First-principles data

| Crystal | Space group | Case | Functional | Result | lab value |
|---|---|---|---|---|---|
| HfSi2N4 | Cc, no. 9 | -3.6% uniaxial deformation along [100], cell otherwise fixed | PET-OMAD-S (machine-learned potential) | strain energy per atom 14.49 meV atom⁻¹; uniaxial stress σ (positive in tension) -12.34 GPa | - |
| Ga2SbAsSe3Te3 | - | two-dimensional crystal | HSE06@PBE | calculated Eg 0.67 eV | - |
| wurtzite magnesium oxide | - | shear strain of +3% between the [11-20] and [1-100] directions | DFT-PBEsol | calculated Eg 3.36 eV | unstrained MgO (rock-salt, Fm-3m): band gap = 8.0 eV (approximate value) |
| MnNiCo2 | P4mm, no. 99 | - | MEAM (force field) | bulk modulus 187 GPa | - |